AgMnTeO6 (P-31c) | DFT (r2SCAN) | volume magnetization μ0M: 0.22 T | P(EF): 100 %
Rb2TbGaSi4O12 (C2/c) | DFT (r2SCAN) | E(VB) − E(VB−1): 0.00 eV
Ba4PtGa3 intermetallic (Pmm2) | DFT (r2SCAN) | V/N: 33.6 Å³ per atom
TiRhZn intermetallic (P-3m1) | DFT (r2SCAN) | density of states at the Fermi energy: 0.46 per eV per atom
Mg2CoZn intermetallic (Imm2) | DFT (r2SCAN) | net magnetic moment μ: 0.00 μB/atom
strontium calcium magnesium oxide (SrCaMg30O32) (P4/mmm) | hybrid DFT (HSE06) | theoretical energy band gap: 6.18 eV
BaLa5Te6 (C2/m) | r²SCAN+rVV10 | avg. Bader charge (Ba): 1.24 e | avg. Bader charge (La): 1.52 e | avg. Bader charge (Te): -1.47 e
Hf2ZrNiPd3As4 (Pm) | DFT (r2SCAN) | 4d orbital population per Pd atom (occupied states): 9.2 | barycentre of the filled part of the Pd 4d band referenced to the Fermi energy: -3.72 eV | 4s orbital population per As atom (occupied states): 1.5 | barycentre of the filled part of the As 4s band referenced to the Fermi energy: -12.13 eV | 4p orbital population per As atom (occupied states): 3.7 | barycentre of the filled part of the As 4p band referenced to the Fermi energy: -4.23 eV